gaseous SbH2⁺, singlet, cation of: antimony dihydride by ωB97X-D3(BJ) => harmonic vibrational frequency of mode 1 of 3 (ascending order) 882 cm-1, harmonic vibrational frequency of mode 2 of 3 (ascending order) 2066 cm-1, harmonic vibrational frequency of mode 3 of 3 (ascending order) 2071 cm-1
Al₂O₃ (amorphous), one H2 molecule, at the bottleneck of one simulation cell, within a ring of 5 Al and 5 O, centered 1.83 Å from the nearest atom of the unperturbed glass, shortest contact H···O 1.95 Å by r²SCAN+rVV10 (remark: a learned potential made the glass) => jump length across the barrier 5.4 angstrom, largest net atomic displacement in the glass network on barrier crossing 0.2 angstrom, migration energy Em for that individual jump from its shallower side, computed with coarser settings 1.43 eV, ETS − E(deeper site) for that single hop at coarser settings 1.75 eV
TiAl3-type TaPd₃ by r2SCAN meta-GGA (remark: not checked against measurements) => total Fermi surface area, summed over both spins 20.4 Å⁻², Fermi velocity averaged over the Fermi surface 6.35 ×10⁵ m/s, Fermi-level DOS per atom 0.330 states/(eV atom)
tetragonal (P42/nmc) Hf0.5Zr0.5O2 with Al on 6.25% of the cation sites, Ga on 6.25% of the cation sites and compensating vacancies on 3.12% of the O sites, stress-free, one quasi-random Hf14Zr14Al2Ga2O62 cell by r2SCAN meta-GGA (remark: the same calculation in r2SCAN+rVV10 missed its lab check; the polar phase is strongly distorted; the tetragonal cell is distorted, and is tetragonal only on average) => energy above the polar orthorhombic phase (Pca2_1) -30.8 meV per formula unit
dissociation of TaH₅⁻ into TaH₄⁻ and H in the gas phase by ωB97M-V//ωB97X-D3(BJ) (remark: not checked against measurements) => ΔE_diss(0 K) 2.74 eV
diamond cubic silicon [Fd3̄m], zinc–zinc complex (Zn_Si–Zn_Si), charge -1, spin 1/2, about C2h symmetry, nucleus: Si with 4 Si at 2.34 to 2.36 Å, 3.8 Å from the atom with the most spin, mean of 4 alike by DD-PBE0 on HSE06 geometries (remark: probably depends on the cell's size) => integrated spin magnetization in the atom's Voronoi volume 0.011 electrons
pair of neutral Pt and Bi atoms in vacuum, lowest state found, referenced to the free atoms by scalar-relativistic r²SCAN (remark: not checked against measurements; lacks spin-orbit coupling, which matters here) => V(r = 2 Å) 0.320 eV, V(r = 2.2 Å) -2.423 eV, V(r = 2.4 Å) -3.043 eV
a Si dangling bond (backed by two Si and one O) near the interface of SiO2 on Si(001), 1.2 Å into the Si from interface 1, total charge 0, reaction: Si-H + H2O → Si-OH + H2 by r²SCAN+rVV10 + transition-state theory with a kT/h prefactor (remark: one path at one site in one model; not checked against measurements) => log10 of the zero-point-energy-corrected forward reaction frequency in Hz (s⁻¹) at 125 °C -1.3, log10 of the zero-point-energy-corrected forward reaction frequency in Hz (s⁻¹) at 400 °C 4.8
amorphous InGaZnO4 (cooled at 3 K/ps), O atom (bonded to 3 In and 1 Zn; 3.96 Å from the defect) at interstitial H (charge -1; as a hydroxyl; nearest metals Ga at 2.4 Å, In at 2.5 Å, In at 2.8 Å, In at 3.2 Å and Zn at 3.3 Å) by r2SCAN meta-GGA (remark: not checked against measurements; a learned potential made the glass; it may ionize in a larger cell; metals trap two of the electrons, and in HSE06 such forms are almost never as stable as charge +1; includes a lasting rearrangement of the glass; without the cell's charged background, about 0.2 eV higher per unit of positive charge; with the core hole its sign may differ) => O 1s binding energy shift in the initial-state approximation, relative to the O mean in the pristine film -0.31 eV, initial-state chemical shift of the O 1s XPS binding energy from the same atom's defect-free value -0.11 eV
hydroxylated monoclinic ZrO₂(1̄11) facet bearing 4.5 bridging OH groups per square nanometer, reaction OH* + aniline → NHPh* + H2O, lateral cell area: 1.33 nm² by r²SCAN+rVV10 => Bader charge of the reacting O atom at the transition state -1.24 e, Bader charge of the reacting N atom at the transition state -1.27 e, Bader charge of the reacting H atom at the transition state 0.59 e
beta-gallia, carbon interstitial defect (Cᵢ), charge +4, atom: Ga with 6 O at 1.84 to 2.36 Å, 2.6 Å from the defect by HSE06 ΔSCF on r²SCAN geometries (remark: such values missed their lab check, which had only other elements) => Ga 2p core-level shift relative to the same site in the perfect crystal 2.37 eV, Ga 2p core-level binding energy shift relative to the average over Ga sites in the perfect crystal 2.33 eV
GaAs(110), with one OH on each top Ga and one H on each top As, etch step *Ga + *AsH2 + HCl(g) → *Ga-Cl + AsH3(g) (HCl turning AsH2 into AsH3; once the site has reacted with 1 HCl), 1.35 nm² cell by rev-vdW-DF2//r²SCAN+rVV10 (remark: not checked against measurements; a better way to the gas may need less; a surface atom is also pulled from its site; the surface is metastable, as it has a lower form) => E_des(product) -0.08 eV
amorphous TiO₂ with 4.1 OH nm⁻² after the reaction O-H* + MoO₂Cl₂ → O-MoO₂Cl* + HCl, reaction MoO2Cl* + H2 → MoHO2* + HCl, lateral cell area: 1.46 nm² by r²SCAN+rVV10 (remark: one patch of a glass that a learned potential made; the precursor's own reaction is doubtful) => interatomic distance across the newly formed Mo–H bond in the relaxed product 1.72 angstrom
P63mc ZnO containing 1.2×10²¹ cm⁻³ of Ti_Zn substitutional defects (2.78% of Zn sites), periodically repeated neutral dopants, lattice constants fixed at the undoped r2SCAN values, no SOC by TASK on r²SCAN geometries (remark: not checked against measurements; dopant states pin the Fermi level, so the carrier count is an estimate) => mean energy of the lowest minority-spin Ti d level in the conduction band (above the valence band edge) 4.06 eV, bottom of the lowest minority-spin Ti d level in the conduction band (above the valence band edge) 3.98 eV, top of the lowest minority-spin Ti d level in the conduction band (above the valence band edge) 4.11 eV, filling of the lowest minority-spin Ti d level in the conduction band 0.0 %, share on Ti of the lowest minority-spin Ti d level in the conduction band 64 %
alpha-quartz silicon dioxide, hydrogen–carbon complex (Hᵢ–C_Si), charge 0, spin 1/2, about C1 symmetry, nucleus: O with 1 C at 1.33 Å and 1 Si at 1.60 Å, 1.33 Å from the atom with the most spin by HSE06 hybrid DFT (remark: this charge is never the stable one) => spin-up minus spin-down p occupation in the atom's PAW sphere 0.058 electrons
Si–H bond cleavage in the silicon cluster model Si(SiH₃)F₂-H by HF₂⁻ in aqueous solution, 3 additional explicit water molecules, 1 M etchant, associative mechanism by r²SCAN-D4/SMD//B3LYP-D4 (remark: this method missed its lab check; the change with temperature is unreliable) => log10 k (Eyring, per bond, k in s⁻¹, 80 °C, 1 M etchant) 8.2